Computed values

When Fe5PtNi2 (I4/mmm) is calculated with HSEsol, the magnetic moment is 2.18 μB per atom.